Formula	Method	Remark	Result
cubic Pd₃Sn(100)/cubic SrO(100)	r²SCAN+rVV10	this method failed a lab check: work of separation	work of separation W_sep 1.17 J/m^2
CsCl-type HoHg(110)/rhombohedral Al₂O₃(01-12)	r²SCAN+rVV10	this method failed a lab check: work of separation	work of separation W_sep 1.41 J/m^2
cubic NaF(100)/cubic Li₂Te(111)	r²SCAN+rVV10	-	work of separation W_sep 0.399 J/m^2; shortest nearest-neighbor distance across the interface 1.87 angstrom; interface dipole barrier -0.591 eV
P-6m2 WC(10-11) on Fm-3m InTe(111)	r²SCAN+rVV10	-	work of separation W_sep 2.04 J/m^2; shortest nearest-neighbor distance across the interface 2.77 angstrom; ΔΦ (WC relative to InTe) 0.192 eV
hexagonal Nd(0001)/tetragonal InBi(001)	r²SCAN+rVV10	-	work of separation W_sep 1.62 J/m^2; shortest nearest-neighbor distance across the interface 3.00 angstrom; ΔΦ (Nd relative to InBi) -1.10 eV
MoSi2-type TaNi₂(001)/cubic CaO(100)	r²SCAN+rVV10	this method failed a lab check: work of separation	work of separation W_sep 0.952 J/m^2
ferroelectric orthorhombic ZrO₂(110)/cubic CdS(110)	r²SCAN+rVV10	-	work of separation W_sep 0.893 J/m^2; shortest nearest-neighbor distance across the interface 2.17 angstrom; interface dipole barrier -1.03 eV
trigonal MgI₂(0001)/rhombohedral ZnGeO₃(0001)	r²SCAN+rVV10	-	work of separation W_sep 0.329 J/m^2; shortest nearest-neighbor distance across the interface 3.07 angstrom; interface dipole barrier -0.540 eV
rock-salt LiF(100)/orthorhombic P₂O₅(100)	r²SCAN+rVV10	-	work of separation W_sep 0.156 J/m^2; shortest nearest-neighbor distance across the interface 2.16 angstrom; interface dipole barrier 0.144 eV
cubic GaAs(110)/mullite-type Bi₂Al₄O₉(010)	r²SCAN+rVV10	-	work of separation W_sep 0.433 J/m^2; shortest nearest-neighbor distance across the interface 1.92 angstrom; interface dipole barrier 1.27 eV
trigonal La₂O₃(0001)/trigonal SrSb₂O₆(11-20)	r²SCAN+rVV10	-	work of separation W_sep 1.77 J/m^2; shortest nearest-neighbor distance across the interface 1.95 angstrom; interface dipole barrier -1.34 eV
rhombohedral Al₂O₃(01-12)/tetragonal CuInS₂(101)	r²SCAN+rVV10	-	work of separation W_sep 0.668 J/m^2; shortest nearest-neighbor distance across the interface 2.15 angstrom; interface dipole barrier -1.02 eV
hexagonal Ti₃Se₄(10-10)/hexagonal AlN(11-20)	r²SCAN+rVV10	this method failed a lab check: work of separation	work of separation W_sep 1.22 J/m^2
fcc Pd(110)/tetragonal MnIr(112)	r²SCAN+rVV10	-	work of separation W_sep 5.27 J/m^2; shortest nearest-neighbor distance across the interface 2.66 angstrom; ΔΦ (Pd relative to MnIr) 0.658 eV
fcc Ni(100)/C15 HfMo₂(100)	r²SCAN+rVV10	-	work of separation W_sep 4.92 J/m^2; shortest nearest-neighbor distance across the interface 2.44 angstrom; ΔΦ (Ni relative to HfMo₂) 1.41 eV
Fm-3m Au(111) on P63mc PbI2(0001) [4H polytype]	r²SCAN+rVV10	this method failed a lab check: work of separation	work of separation W_sep 0.426 J/m^2
Fm-3m SrF2(110) on Fm-3m CsF(100), fit 2	r²SCAN+rVV10	-	work of separation W_sep 0.391 J/m^2; shortest nearest-neighbor distance across the interface 2.48 angstrom; interface dipole barrier 0.936 eV
orthorhombic SrSnO₃(010)/cubic Ba₂MgWO₆(100)	r²SCAN+rVV10	-	work of separation W_sep 2.84 J/m^2; shortest nearest-neighbor distance across the interface 2.03 angstrom; interface dipole barrier 2.26 eV
fcc Ag(111)/tetragonal HfO₂(001)	r²SCAN+rVV10	this method failed a lab check: work of separation	work of separation W_sep 0.680 J/m^2
monoclinic Al₂O₃(100)/orthorhombic Zn₂SnO₄(011) [spinel (111)]	r²SCAN+rVV10	-	work of separation W_sep 1.48 J/m^2; shortest nearest-neighbor distance across the interface 1.87 angstrom
AlB2-type ThNi₂(10-11)/orthorhombic AlGaN₂(100) [wurtzite (11-20)], coincidence cell 4	r²SCAN+rVV10	this method failed a lab check: work of separation	work of separation W_sep 2.59 J/m^2
tetragonal Nb₂₁S₈(100)/cubic BaSe(100)	r²SCAN+rVV10	this method failed a lab check: work of separation	work of separation W_sep 0.992 J/m^2
Mo(110) on scheelite-type CaMoO₄(001)	r²SCAN+rVV10	this method failed a lab check: a work of adhesion's change between two substrates	work of separation W_sep 1.60 J/m^2; W_ad (capped at 2γ_metal) 1.60 J/m^2; contact angle 122 degrees
rock-salt KF(100)/tetragonal AcOCl(001)	r²SCAN+rVV10	-	work of separation W_sep 0.225 J/m^2; shortest nearest-neighbor distance across the interface 2.41 angstrom; interface dipole barrier -1.85 eV